Calculated properties

Tl2FBr (R-3m) by DD-RSH-CAM → computed band gap 3.0 eV
orthorhombic CaN₆ (Fddd, #70) by HSE12s → computed band gap 4.9 eV
tetragonal Y₂MoNbSi₂ (P4̄m2, #115) by PET-OMat-S (machine-learned potential) (remark: without LO-TO splitting) → top optical phonon 315 cm-1
SrTiO3 (R-3), -1.5% biaxial strain in the (10-10) plane by r2SCAN → energy relative to the unstrained cell 3.965 meV/atom, mean in-plane stress, positive in tension -3.252 GPa
tetragonal LaPdSi (I4₁md, #109), under uniaxial strain of +0.75% in the [110] direction by r2SCAN → volume 22 Å³/atom
orthorhombic Ir₂RhAl₃ (Cmmm, #65), ε_biax = +2% in the (001) plane by MACE-MPA-0 (machine-learned potential) (remark: without LO-TO splitting) → top optical phonon 311 cm-1
rhombohedral CaIrGaSi (R3m, #160), keeping the CaIrGaAl lattice by optB88-vdW → computed band gap 0.0 eV
stannite Cu₂HgSnSe₄ by HSE12 → computed band gap 0.7 eV; vs experiment: band gap = 0.17 eV (stannite, 300 K, direct)
trigonal Pd₂AgSn₂ (P3̄m1, #164) by r2SCAN → energy of formation -0.4 eV/atom
orthorhombic Sb₂Ga₃BP₆ (Pmm2, #25) by r2SCAN (remark: without LO-TO splitting) → top optical phonon 632 cm-1
Cd3Zn2Se2Te3 (R3m) by BEEF-vdW → computed smallest direct gap 0.271 eV
tetragonal GeSi₂ (I4₁/amd, #141) by r2SCAN → volume 21 Å³/atom
rhombohedral NaSbSe₂ (R3̄m, #166), +1.5% biaxial strain parallel to (112̄0), zero out-of-plane strain by PBEsol → lowest optical phonon at the zone centre (negative if imaginary) 66.62 cm⁻¹
orthorhombic PdNi₅ (Cmmm, #65) by PET-OMat-S (machine-learned potential) (remark: without LO-TO splitting) → top optical phonon 272 cm-1
rhombohedral Bi₃AsSe₃Te₃ (R3m, #160) by optB86b-vdW (remark: doubtful: it includes the strain energy of another functional's geometry) → energy of formation -0.2 eV/atom
hexagonal AgCuAl₂O₄ (P6̄m2, #187), ε_biax = +1% in the (0001) plane by r2SCAN → energy relative to the unstrained cell 2.227 meV/atom, mean in-plane stress, positive in tension 3.693 GPa